When Tl2Ca2Pb2Mg3Ge4S16 (space group I-42d) is calculated with Boltzmann equation in r2SCAN, the share of the lattice thermal conductivity that is tunnelling between modes in r2SCAN at 300 K is 58 %, the ratio of the best direction's lattice thermal conductivity to the worst's at 300 K by the Boltzmann equation in r2SCAN is 1.18, the lattice thermal conductivity in its worst direction at 300 K by the Boltzmann equation in r2SCAN is 0.43 W/(m K), the mean width of the phonons, as a share of their frequency, in r2SCAN at 300 K is 4.7 % and the mean lattice thermal conductivity at 300 K by the Boltzmann equation in r2SCAN is 0.49 W/(m K). We ran Boltzmann equation in r2SCAN on Cu9Cd3SnSb3S13 (space group R3c) and found that its share of the lattice thermal conductivity that is tunnelling between modes in r2SCAN at 300 K is 32 %, its ratio of the best direction's lattice thermal conductivity to the worst's at 300 K by the Boltzmann equation in r2SCAN is 1.16, its lattice thermal conductivity in its worst direction at 300 K by the Boltzmann equation in r2SCAN is 0.72 W/(m K), its mean width of the phonons, as a share of their frequency, in r2SCAN at 300 K is 4.9 % and its mean lattice thermal conductivity at 300 K by the Boltzmann equation in r2SCAN is 0.76 W/(m K). We ran Boltzmann equation in r2SCAN on KNaSnSi3As6 (space group P-1) and found that its share of the lattice thermal conductivity that is tunnelling between modes in r2SCAN at 300 K is 36 %, its ratio of the best direction's lattice thermal conductivity to the worst's at 300 K by the Boltzmann equation in r2SCAN is 2.55, its lattice thermal conductivity in its worst direction at 300 K by the Boltzmann equation in r2SCAN is 0.33 W/(m K), its mean width of the phonons, as a share of their frequency, in r2SCAN at 300 K is 3.2 % and its mean lattice thermal conductivity at 300 K by the Boltzmann equation in r2SCAN is 0.65 W/(m K). We ran Boltzmann equation in r2SCAN on HgZn3O4 (space group Pmn2_1) and found that its share of the lattice thermal conductivity that is tunnelling between modes in r2SCAN at 300 K is 5.00 %, its ratio of the best direction's lattice thermal conductivity to the worst's at 300 K by the Boltzmann equation in r2SCAN is 1.56, its lattice thermal conductivity in its worst direction at 300 K by the Boltzmann equation in r2SCAN is 3.48 W/(m K), its mean width of the phonons, as a share of their frequency, in r2SCAN at 300 K is 2.0 % and its mean lattice thermal conductivity at 300 K by the Boltzmann equation in r2SCAN is 4.52 W/(m K). When Mg2CdAs2 (space group Ibca) is calculated with Boltzmann equation in r2SCAN, the share of the lattice thermal conductivity that is tunnelling between modes in r2SCAN at 300 K is 14 %, the ratio of the best direction's lattice thermal conductivity to the worst's at 300 K by the Boltzmann equation in r2SCAN is 1.01, the lattice thermal conductivity in its worst direction at 300 K by the Boltzmann equation in r2SCAN is 1.84 W/(m K), the mean width of the phonons, as a share of their frequency, in r2SCAN at 300 K is 2.4 % and the mean lattice thermal conductivity at 300 K by the Boltzmann equation in r2SCAN is 1.85 W/(m K). We ran Boltzmann equation in r2SCAN on Ba6V4SeS15 (space group Cc) and found that its share of the lattice thermal conductivity that is tunnelling between modes in r2SCAN at 300 K is 63 %, its ratio of the best direction's lattice thermal conductivity to the worst's at 300 K by the Boltzmann equation in r2SCAN is 1.14, its lattice thermal conductivity in its worst direction at 300 K by the Boltzmann equation in r2SCAN is 0.29 W/(m K), its mean width of the phonons, as a share of their frequency, in r2SCAN at 300 K is 4.4 % and its mean lattice thermal conductivity at 300 K by the Boltzmann equation in r2SCAN is 0.31 W/(m K).